## NaLiNi2O4 (C2/m)
GGA-PBE results
magnetization M: 0.25 μB per atom

## trigonal In2Ga6Te3Se5 (P3m1), external pressure of 2 GPa
HSE06@PBE results
calculated minimum direct band gap: 1.042 eV

## Ru2Cu (Fm-3m)
PET-OMat-S (machine-learned potential) results
volume: 15.0 Å³ per atom

## cubic RuSi2 (Fm-3m)
AM05 results
remark: without LO-TO splitting
top zone-centre optical mode: 273 cm^-1

## orthorhombic CdHg2Zn2Te5 (Imm2)
GGA-PBE results
volume: 33.7 Å³ per atom

## monoclinic Tl2Ti3MnO9 (C2/m)
PBE+U results
magnetization M: 0.20 μB per atom

## ordered ZrS0.5Se1.5, two-dimensional crystal, at the lattice parameters of Mo2SSe3
GGA-PBEsol results
remark: doubtful
density of states within about 0.2 eV of the Fermi energy: 0.671 states/eV per atom

## monoclinic TiSnPt2S8 (C2/m), under biaxial strain of +3.6% in the (001) plane, other dimensions fixed
GFN1-xTB (tight binding) results
remark: doubtful: it relaxed to a cell whose proportions differ from the given one's by over 8%
CBM effective mass: 1.14 mₑ